With PBEsol on r2SCAN+rVV10 geometries, we obtain for a 180° wall with an (010) wall plane in the polar o-phase (Pca2_1) of Hf$_{0.833}$La$_{0.083}$Ta$_{0.083}$O$_2$ (continuous tetragonal order, polar layers lined up across the wall, single disorder realization, 216 sites) (remark: not checked against measurements) a DW energy of 281 mJ/m² and a mean domain wall migration barrier (flat wall, one step, oxygen staying in its cation tetrahedron) of 70 mJ/m². Calculations on a 180° wall with an (010) wall plane in the polar o-phase (Pca2_1) of HfO$_2$ (locally Pbca wall with reversed tetragonal pattern and polar layers in register, biaxial strain +2% across the polar axis) with HSE06 on r2SCAN+rVV10 geometries (remark: not checked against measurements) yield a DW energy of 33.8 mJ/m². With r2SCAN+rVV10, we obtain for a 180° wall with an (100) wall plane in the polar o-phase (Pca2_1) of ZrO$_2$ (unflipped tetragonal pattern, half-cell-shifted polar layers, under 0% (a) and -3% (b) strain orthogonal to the polar axis) (remark: not checked against measurements; the functionals may have ended in unlike forms of the wall) a DW energy of 499.4 mJ/m².